Computed values

We ran derived from AMSET without the carriers' screening of phonons (r²SCAN's bands fitted to HSE06's, with spin-orbit coupling), and from the phonons' Boltzmann equation (r²SCAN) on SnS2 in Fd-3m and found that its peak figure of merit with electrons at 600 K for the lattice scaled from 300 K is 0.168.

When orthorhombic AuAsS in Pca21 is calculated with derived from AMSET without the carriers' screening of phonons (r²SCAN's bands fitted to HSE06's, with spin-orbit coupling), and from the phonons' Boltzmann equation (r²SCAN+D4), the peak figure of merit with electrons at 600 K for the lattice scaled from 300 K is 0.256.

When triclinic In3AsSe6 in P-1 is calculated with derived from AMSET without the carriers' screening of phonons (r²SCAN's bands fitted to HSE06's, with spin-orbit coupling), and from the phonons' Boltzmann equation (r²SCAN+rVV10), the peak figure of merit with electrons at 600 K for the lattice scaled from 300 K is 0.537.

When Sc2Se2S in C2/m is calculated with derived from AMSET without the carriers' screening of phonons (r²SCAN's bands fitted to HSE06's, with spin-orbit coupling), and from the phonons' Boltzmann equation (r²SCAN), the peak figure of merit with electrons at 600 K for the lattice scaled from 300 K is 0.271.

When BiInS3 in P21/m is calculated with derived from AMSET without the carriers' screening of phonons (r²SCAN's bands fitted to HSE06's, with spin-orbit coupling), and from the phonons' Boltzmann equation (r²SCAN+rVV10), the peak figure of merit with electrons at 600 K for the lattice scaled from 300 K is 0.18.

We ran derived from AMSET without the carriers' screening of phonons (r²SCAN's bands fitted to HSE06's, with spin-orbit coupling), and from the phonons' Boltzmann equation (r²SCAN) on chalcopyrite CuBSe2 in I-42d and found that its peak figure of merit with electrons at 600 K for the lattice scaled from 300 K is 0.349.

When monoclinic GaCdAgTe3 in Cc (temperature: 300) is calculated with derived from AMSET without the carriers' screening of phonons (r²SCAN's bands fitted to HSE06's, with spin-orbit coupling), and from the phonons' Boltzmann equation (r²SCAN+rVV10), the peak figure of merit with electrons at 600 K for the lattice scaled from 300 K is 0.389.

When monoclinic SnBaS2 in P21/c is calculated with derived from AMSET without the carriers' screening of phonons (r²SCAN's bands fitted to HSE06's, with spin-orbit coupling), and from the phonons' Boltzmann equation (r²SCAN+rVV10), the peak figure of merit with electrons at 600 K for the lattice scaled from 300 K is 0.492.

When 4H-ZnS in P63mc is calculated with derived from AMSET without the carriers' screening of phonons (r²SCAN's bands fitted to HSE06's, with spin-orbit coupling), and from the phonons' Boltzmann equation (r²SCAN), the peak figure of merit with electrons at 600 K for the lattice scaled from 300 K is 0.0163.

We ran derived from AMSET without the carriers' screening of phonons (r²SCAN's bands fitted to HSE06's, with spin-orbit coupling), and from the phonons' Boltzmann equation (r²SCAN+rVV10) on trigonal Zn2CaP2 in P-3m1 and found that its peak figure of merit with electrons at 600 K for the lattice scaled from 300 K is 0.379.

When tetragonal MgAg2GeSe4 in I-4 is calculated with derived from AMSET without the carriers' screening of phonons (r²SCAN's bands fitted to HSE06's, with spin-orbit coupling), and from the phonons' Boltzmann equation (r²SCAN+rVV10), the peak figure of merit with electrons at 600 K for the lattice scaled from 300 K is 0.72.

We ran derived from AMSET without the carriers' screening of phonons (r²SCAN's bands fitted to HSE06's, with spin-orbit coupling), and from the phonons' Boltzmann equation (r²SCAN+rVV10) on monoclinic Lu2PbTe4 in P2/m and found that its peak figure of merit with electrons at 600 K for the lattice scaled from 300 K is 0.813.

We ran derived from AMSET without the carriers' screening of phonons (r²SCAN's bands fitted to HSE06's, with spin-orbit coupling), and from the phonons' Boltzmann equation (r²SCAN+rVV10) on RbInTe2 in I4/mcm and found that its peak figure of merit with electrons at 600 K for the lattice scaled from 300 K is 0.43.

We ran derived from AMSET without the carriers' screening of phonons (r²SCAN's bands fitted to HSE06's, with spin-orbit coupling), and from the phonons' Boltzmann equation (r²SCAN) on monoclinic ordered ZnSiAs0.5P1.5 in C2 and found that its peak figure of merit with electrons at 600 K for the lattice scaled from 300 K is 0.1911.

When tetragonal ZnLiCsS2 in I-4m2 is calculated with derived from AMSET without the carriers' screening of phonons (r²SCAN's bands fitted to HSE06's, with spin-orbit coupling), and from the phonons' Boltzmann equation (r²SCAN), the peak figure of merit with electrons at 600 K for the lattice scaled from 300 K is 0.0797.

We ran derived from AMSET without the carriers' screening of phonons (r²SCAN's bands fitted to HSE06's, with spin-orbit coupling), and from the phonons' Boltzmann equation (r²SCAN+rVV10) on monoclinic ordered BeSnAs1.5P0.5 in C2 and found that its peak figure of merit with electrons at 600 K for the lattice scaled from 300 K is 0.134.

We ran derived from AMSET without the carriers' screening of phonons (r²SCAN's bands fitted to HSE06's, with spin-orbit coupling), and from the phonons' Boltzmann equation (r²SCAN) on orthorhombic GaCd2AgS4 in Pmn21 and found that its peak figure of merit with electrons at 600 K for the lattice scaled from 300 K is 0.211.

We ran derived from AMSET without the carriers' screening of phonons (r²SCAN's bands fitted to HSE06's, with spin-orbit coupling), and from the phonons' Boltzmann equation (r²SCAN+rVV10) on monoclinic InZnAgSe3 in Cm and found that its peak figure of merit with electrons at 600 K for the lattice scaled from 300 K is 0.41.

We ran derived from AMSET without the carriers' screening of phonons (r²SCAN's bands fitted to HSE06's, with spin-orbit coupling), and from the phonons' Boltzmann equation (r²SCAN) on AgZnGaSe3 in Cm and found that its peak figure of merit with electrons at 600 K for the lattice scaled from 300 K is 0.274.

We ran derived from AMSET without the carriers' screening of phonons (r²SCAN's bands fitted to HSE06's, with spin-orbit coupling), and from the phonons' Boltzmann equation (r²SCAN+rVV10) on orthorhombic ScSI in Pmmn and found that its peak figure of merit with electrons at 600 K for the lattice scaled from 300 K is 0.337.

When chalcopyrite AlCuTe2 is calculated with derived from AMSET without the carriers' screening of phonons (r²SCAN's bands fitted to HSE06's, with spin-orbit coupling), and from the phonons' Boltzmann equation (r²SCAN+rVV10), the peak figure of merit with electrons at 600 K for the lattice scaled from 300 K is 0.514.

We ran derived from AMSET without the carriers' screening of phonons (r²SCAN's bands fitted to HSE06's, with spin-orbit coupling), and from the phonons' Boltzmann equation (r²SCAN+rVV10) on monoclinic Sb2TeS2 in C2/m and found that its peak figure of merit with electrons at 600 K for the lattice scaled from 300 K is 0.365.

We ran derived from AMSET without the carriers' screening of phonons (r²SCAN's bands fitted to HSE06's, with spin-orbit coupling), and from the phonons' Boltzmann equation (r²SCAN+rVV10) on triclinic Ga2BaSiSe6 in P1 and found that its peak figure of merit with electrons at 600 K for the lattice scaled from 300 K is 0.442.

We ran derived from AMSET without the carriers' screening of phonons (r²SCAN's bands fitted to HSE06's, with spin-orbit coupling), and from the phonons' Boltzmann equation (r²SCAN+rVV10) on cubic CoSbS in P213 and found that its peak figure of merit with electrons at 600 K for the lattice scaled from 300 K is 0.447.

When kesterite Cu2ZnGeS4 in I-4 (temperature: 300) is calculated with derived from AMSET without the carriers' screening of phonons (r²SCAN's bands fitted to HSE06's, with spin-orbit coupling), and from the phonons' Boltzmann equation (r²SCAN), the peak figure of merit with electrons at 600 K for the lattice scaled from 300 K is 0.108.

We ran derived from AMSET without the carriers' screening of phonons (r²SCAN's bands fitted to HSE06's, with spin-orbit coupling), and from the phonons' Boltzmann equation (r²SCAN) on CuMg2GaSe4 in I-42m and found that its peak figure of merit with electrons at 600 K for the lattice scaled from 300 K is 0.1.

When tetragonal AlMg2AgSe4 in I-42m is calculated with derived from AMSET without the carriers' screening of phonons (r²SCAN's bands fitted to HSE06's, with spin-orbit coupling), and from the phonons' Boltzmann equation (r²SCAN+rVV10), the peak figure of merit with electrons at 600 K for the lattice scaled from 300 K is 0.181.

We ran derived from AMSET without the carriers' screening of phonons (r²SCAN's bands fitted to HSE06's, with spin-orbit coupling), and from the phonons' Boltzmann equation (r²SCAN+rVV10) on Bi2SeS2 in Pnma (temperature: 300) and found that its peak figure of merit with electrons at 600 K for the lattice scaled from 300 K is 0.304.

When chalcopyrite MgSiAs2 is calculated with derived from AMSET without the carriers' screening of phonons (r²SCAN's bands fitted to HSE06's, with spin-orbit coupling), and from the phonons' Boltzmann equation (r²SCAN), the peak figure of merit with electrons at 600 K for the lattice scaled from 300 K is 0.1.

When monoclinic ScBiSe3 in P21/m is calculated with derived from AMSET without the carriers' screening of phonons (r²SCAN's bands fitted to HSE06's, with spin-orbit coupling), and from the phonons' Boltzmann equation (r²SCAN+rVV10), the peak figure of merit with electrons at 600 K for the lattice scaled from 300 K is 0.196.

When tetragonal BeAg2GeO4 in I-4 is calculated with derived from AMSET without the carriers' screening of phonons (r²SCAN's bands fitted to HSE06's, with spin-orbit coupling), and from the phonons' Boltzmann equation (r²SCAN), the peak figure of merit with electrons at 600 K for the lattice scaled from 300 K is 0.142.

We ran derived from AMSET without the carriers' screening of phonons (r²SCAN's bands fitted to HSE06's, with spin-orbit coupling), and from the phonons' Boltzmann equation (r²SCAN) on Mg2SeS in Pna21 (temperature: 300) and found that its peak figure of merit with electrons at 600 K for the lattice scaled from 300 K is 0.0305.